Calculated properties

[DFT (r2SCAN)] Y2RuO6 (P21/c): distance to the next valence band of its spin = 0.00 eV
[r²SCAN+rVV10] InAl2Cl8 (C2/m, No. 12): distance to the next valence band of its spin = 2.16 eV
[DFT (r2SCAN)] Sr2La6Cu3TiO16 (Cmmm, No. 65): distance to the next valence band of its spin = 0.00 eV
[DFT (r2SCAN)] CeYO2Se (Cm): distance to the next valence band of its spin = 1.99 eV, distance to the valence top of the other spin = 2.06 eV
[r²SCAN+rVV10] RbSr2USe5 (Immm): distance to the next valence band of its spin = 0.33 eV
[r²SCAN+rVV10] Rb2RuBr4F2 (C2/m): distance to the next valence band of its spin = 0.50 eV
[DFT (r2SCAN)] RbMgPdF6 (Imma, No. 74): distance to the next valence band of its spin = 1.09 eV
[DFT (r2SCAN)] Na2Cr2SiSe6 (C2/m, No. 12): distance to the next valence band of its spin = 0.00 eV
[r²SCAN+U] Sr3FeO4F (I4/mcm, No. 140): distance to the next valence band of its spin = 0.00 eV
[r²SCAN+U] Fe2GeO4 (I41/a, No. 88): distance to the next valence band of its spin = 0.06 eV
[r²SCAN+U] LiAgMnCl4 (Imma, No. 74): distance to the next valence band of its spin = 0.08 eV
[r²SCAN+rVV10] C22H36CuN6O12 (P-1, No. 2): distance to the next valence band of its spin = 0.30 eV, distance to the valence top of the other spin = 0.28 eV
[r²SCAN+U] Ba3CoPu2O9 (P-3m1, No. 164): distance to the next valence band of its spin = 0.00 eV
[DFT (r2SCAN)] Tl3NpF8 (Pm-3m): distance to the next valence band of its spin = 0.00 eV
[r²SCAN+U] Cs2Cu2NiF6 (C2/m, No. 12): distance to the next valence band of its spin = 0.00 eV
[r²SCAN+U] Ca5FeSi6O18 (P-1): distance to the next valence band of its spin = 1.94 eV, distance to the valence top of the other spin = 1.24 eV